Calculated properties

formula	system	method	remark	energy of adsorption before reaction, with negative values for bound states [eV]	reaction energy with both reactants and products at infinite separation [eV]	overall reaction energy at the best site found, separated reactants to separated products [eV]	reaction energy to the adsorbed product state, referenced to the separated reactants, before desorption [eV]	energy of desorption of the gaseous product [eV]
non-crystalline InGaZnO4 with 6.9 surface OH per nm²	reaction O-In(acac)2* + H2O → O-In(OH)(acac)* + Hacac (co-reactant's ligand exchange; following O-H* + In(acac)3 → O-In(acac)2* + Hacac; the grafted In is bonded to two O of the surface), 1.16 nm² cell	rev-vdW-DF2//r2SCAN+rVV10	not checked against measurements; one patch of a glass that a learned potential made	-0.90	1.07	0.75	0.05	1.01